[PBEsol (partly with r2SCAN force constants) + T-matrix and Boltzmann transport] 4H-SiC, substitutional Ni impurity at the Si site, polytype 4H, Si h-site, defect charge -1, spin 2S = 3, no carrier-phonon scattering, orientational average (remark: the same calculation in r2SCAN missed its lab check on dopants that give free carriers; the defect's scattering is probably a little low; leaves out scattering by the defect's spin or reorientation; from a small supercell, whose images affect the defect strongly): lattice thermal conductivity at 300 K (1e17 defects/cm³) = 424 W/(m K), lattice thermal conductivity at 300 K (1e18 defects/cm³) = 412 W/(m K), lattice thermal conductivity at 300 K (1e19 defects/cm³) = 345 W/(m K), lattice thermal conductivity at 300 K (1e20 defects/cm³) = 205 W/(m K), lattice thermal conductivity at 300 K (1e21 defects/cm³) = 94.7 W/(m K)